AlGePo [R-3m] by r²SCAN+rVV10 -> heat of formation -0.17 eV/atom
Cs2F2O4Os [Cmc21] by r²SCAN -> heat of formation -1.91 eV/atom
ordered Zr0.875Ti0.125O2 [P1] by r²SCAN -> heat of formation -3.67 eV/atom
Ba2HNbO6Sr [P21] by r²SCAN -> heat of formation -2.86 eV/atom